hexagonal-diamond germanium, +2.4% (0001) biaxial strain by PBEsol => energy relative to the unstrained structure 12.74 meV per atom, avg. in-plane stress (+ = tension) 3.623 GPa
LaYO3 (lanthanum yttrium oxide) (space group P3m1), -1.2% (0001) biaxial strain by PBE => energy relative to the unstrained structure 3.677 meV per atom, avg. in-plane stress (+ = tension) -3.127 GPa
ordered Ta0.8Nb0.2C (space group I4/mmm), sheared by +1.2% between the [001] and [110] axes by PET-OMat-S (machine-learned potential) => energy relative to the unstrained structure 0.658 meV per atom, shear component of the stress tensor 1.598 GPa
SnGe7 (space group Pmm2), +0.8% biaxial strain in the (001) plane by PBE => energy relative to the unstrained structure 1.137 meV per atom, avg. in-plane stress (+ = tension) 0.945 GPa
ordered Sn0.1Si0.4Ge0.5 (space group Imm2), sheared by +4.5% between the [001] and [100] axes by GFN1-xTB (tight binding) => energy relative to the unstrained structure 6.470 meV per atom, shear component of the stress tensor 1.926 GPa
RuOS (space group Pmn21), -1.6% biaxial strain in the (001) plane by PBEsol => energy relative to the unstrained structure 8.098 meV per atom, avg. in-plane stress (+ = tension) -6.711 GPa
Ti3SrBa2O9 (space group Amm2), (001) plane strained biaxially by +2.4%, remaining dimensions unchanged by MACE-MPA-0+D3(BJ) (machine-learned potential) => energy relative to the unstrained structure 15.88 meV per atom, avg. in-plane stress (+ = tension) 7.761 GPa
BaSrHfTiO6 (space group Pmmm), -1% uniaxial strain along [001] by PBE+U => energy relative to the unstrained structure 1.097 meV per atom, applied uniaxial stress (σ > 0 for tension) -2.588 GPa
NbTi5 (space group Pmm2), -3% (001) biaxial strain by PET-OMAD-S (machine-learned potential) => energy relative to the unstrained structure 21.07 meV per atom, avg. in-plane stress (+ = tension) -6.942 GPa
CdZn3S2Te2 (space group Cmm2), -2% biaxial strain in the (010) plane by r2SCAN => energy relative to the unstrained structure 6.818 meV per atom, avg. in-plane stress (+ = tension) -2.042 GPa
AuHO (space group Aem2), (100) plane strained biaxially by -2.4%, remaining dimensions unchanged by PBE+D3(BJ) => energy relative to the unstrained structure 4.851 meV per atom, avg. in-plane stress (+ = tension) -2.267 GPa
WMo3Ru12 (space group Pmm2), -3% uniaxial strain along [001] by PET-OMat-S (machine-learned potential) => energy relative to the unstrained structure 11.69 meV per atom, applied uniaxial stress (σ > 0 for tension) -10.01 GPa
cubic tungsten trioxide, uniaxial [110] strain of -1.5%, laterally clamped by PBEsol => energy relative to the unstrained structure 4.302 meV per atom, applied uniaxial stress (σ > 0 for tension) -6.431 GPa
ordered Mg0.5Zn0.5O (space group Pmn2_1), uniaxial [010] strain of +3%, laterally clamped by PBE => energy relative to the unstrained structure 4.582 meV per atom, applied uniaxial stress (σ > 0 for tension) 4.093 GPa
ordered Ge0.5Si0.5O2 (space group Cmmm), +1% [100] uniaxial strain by vdW-DF-C09 => energy relative to the unstrained structure 1.266 meV per atom, applied uniaxial stress (σ > 0 for tension) 4.525 GPa
Ge2SiN4 (space group Cc), +0.75% biaxial strain in the (001) plane by PET-OMAD-S (machine-learned potential) => energy relative to the unstrained structure 1.663 meV per atom, avg. in-plane stress (+ = tension) 3.236 GPa
A15 AuTa3 (space group Pm-3n), (110) plane strained biaxially by +3%, remaining dimensions unchanged by PBEsol (remark: doubtful) => energy relative to the unstrained structure 43.20 meV per atom
ordered Ta0.5Nb0.5MoIr2Si2 (space group Pm), -1.6% (001) biaxial strain by PET-OMat-S (machine-learned potential) => energy relative to the unstrained structure 9.818 meV per atom, avg. in-plane stress (+ = tension) -6.887 GPa
14H-silicon carbide, -1.5% (10-10) biaxial strain by Vashishta (force field) => energy relative to the unstrained structure 6.457 meV per atom, avg. in-plane stress (+ = tension) -6.786 GPa
Sn2PbBaO6 (space group P4/mmm), (001) plane strained biaxially by +1.6%, remaining dimensions unchanged by SevenNet-0 (machine-learned potential) => energy relative to the unstrained structure 7.617 meV per atom, avg. in-plane stress (+ = tension) 5.080 GPa
ZnHgPI (space group Pmm2), +1% (001) biaxial strain by PET-OMAD-S (machine-learned potential) => energy relative to the unstrained structure 1.253 meV per atom, avg. in-plane stress (+ = tension) 0.706 GPa
ordered InSb0.25As0.5P0.25 (space group P-42m), -2% (110) biaxial strain by SevenNet-0 (machine-learned potential) => energy relative to the unstrained structure 4.640 meV per atom, avg. in-plane stress (+ = tension) -1.241 GPa
Ta2NbN3 (space group P-6m2), -0.8% uniaxial strain along [1-100] by MACE-MPA-0 (machine-learned potential) => energy relative to the unstrained structure 1.157 meV per atom, applied uniaxial stress (σ > 0 for tension) -4.208 GPa
VTa2Si6 (space group C222), +3% (001) biaxial strain by SevenNet-l3i5 (machine-learned potential) => energy relative to the unstrained structure 19.95 meV per atom, avg. in-plane stress (+ = tension) 7.290 GPa
In2Ga3YN6 (space group P3m1), +1.5% biaxial strain in the (0001) plane, other dimensions held by PET-MAD-S 1.6+D3(BJ) (machine-learned potential) => energy relative to the unstrained structure 6.375 meV per atom, avg. in-plane stress (+ = tension) 4.791 GPa
ordered AlAs0.5P0.5 (space group P3m1), +1.5% (10-10) biaxial strain by PBE+D3 => energy relative to the unstrained structure 4.858 meV per atom, avg. in-plane stress (+ = tension) 2.335 GPa
NiSi2 (nickel disilicide) (space group Fm-3m), +1% [111] uniaxial strain by GFN1-xTB (tight binding) => energy relative to the unstrained structure 0.014 meV per atom, applied uniaxial stress (σ > 0 for tension) 0.186 GPa
CuAu-ordered Ga2PAs (space group P-4m2), +2% biaxial strain in the (100) plane, other dimensions held by PET-OMAD-S (machine-learned potential) => energy relative to the unstrained structure 8.830 meV per atom, avg. in-plane stress (+ = tension) 3.173 GPa
Ge2Si (space group C2/m), +1% biaxial strain in the (010) plane, other dimensions held by PET-OMAD-S (machine-learned potential) => energy relative to the unstrained structure 2.336 meV per atom, avg. in-plane stress (+ = tension) 1.681 GPa
ordered Na0.75Li0.25NbO3 (space group C2), +1.5% (001) biaxial strain by PBEsol => energy relative to the unstrained structure 4.576 meV per atom, avg. in-plane stress (+ = tension) 3.568 GPa
ordered Ta0.5Nb0.5VN2 (space group Pmm2), (001) plane strained biaxially by +3%, remaining dimensions unchanged by PET-OMat-S (machine-learned potential) => energy relative to the unstrained structure 44.25 meV per atom, avg. in-plane stress (+ = tension) 22.36 GPa
In3Ga5Te3Se5 (space group P3m1), +0.8% biaxial strain in the (11-20) plane by PBE+D3(BJ) => energy relative to the unstrained structure 0.478 meV per atom, avg. in-plane stress (+ = tension) 0.425 GPa